Computed values

Formula; Space group; Theory; Remark; ΔE_mix vs. R3m PbCdSeTe and R3m PbCdSTe [meV/atom]
monoclinic Cd₃Pb₃SSe₂Te₃; Cm, No. 8; rSCAN; doubtful: it includes the strain energy of another functional's geometry; 0.789